Simulation summary

Compound	Space group	Case	Theory	Remark	Result
LaOBr	P4/nmm	(100) surface, 12.3 Å film	r²SCAN	-	E_vac − E_CBM 1.49 eV
Ga3B5N7As	No. 160	substitutional Be on the B site (site 3 of 5), 20% Be-doped	r2SCAN+D3(BJ)	-	density of electronic states g(E) within roughly 0.4 eV on either side of the Fermi level 0.145 states/eV per atom
Zn5In2Te4Se4	No. 5	-	DFT-LDA	doubtful: it includes the strain energy of another functional's geometry	alloy formation enthalpy from the I-4m2 parent compounds Zn5In2Se8 and Zn5In2Te8 16.23 meV per atom
MoReSe4	No. 59	two-dimensional structure, 1 monolayer	r2SCAN+D3(BJ)	-	ΔE_f -0.37 eV/atom
LaPtInGa2	No. 129	-	PET-MAD-S 1.6 (machine-learned potential)	-	c44 25.88 GPa; VRH Poisson's ratio 0.351; speed of sound (longitudinal, polycrystalline) 3.511 km/s; v_t (polycrystal) 1.684 km/s; θ_D from elastic constants 202.7 K
CaCu2Ga3	P6/mmm	Au substituting for Cu, 1 in 12	DFT-LDA	-	density of electronic states g(E) within roughly 0.4 eV on either side of the Fermi level 0.263 states/eV per atom
TaFe	Pm-3m	(110) surface, 6.4 Å film	HISS	-	density of electronic states g(E) within roughly 0.2 eV on either side of the Fermi level 0.436 states/eV per atom; spin polarization P close to the Fermi level 2.28 %; maximum spin magnetic moment on a single atom 2.583 μB
MgTi3O6	No. 148	-	r2SCAN+rVV10	-	volume 10.6 Å³/atom
Ti2W2C3	No. 12	(110)-oriented surface, 8.7 Å thick layer	r2SCAN+SOC	-	density of electronic states g(E) within roughly 0.2 eV on either side of the Fermi level 0.471 states/eV per atom
scheelite-type LaAsO4	-	substitutional P on the As site, 1 out of 10	GGA-PBEsol	-	ΔE_sub -3.59 eV
YSc2In3N6	No. 99	neutral antisite Sc on the In sublattice (site 1 of 3), 48-atom cell, μ_i = μ_i(pure element)	DFT-LDA	doubtful: it includes the strain energy of another functional's geometry	energy of formation -4.33 eV
TaSi2C3	No. 119	neutral Si monovacancy, 30-atom cell, μ_i = μ_i(pure element)	MS-PBEl	doubtful: it includes the strain energy of another functional's geometry	energy of formation 3.22 eV